Compound	Symmetry	Method	ρ [g/cc]	Formation energy ΔE_cp relative to the most competing phases [meV/atom]	E_coh [eV per atom]	Electronic density of states at the Fermi level N(E_F) [per eV per atom]
PtBeSi	Pnma	PBE	9.57	21	5.13	0.20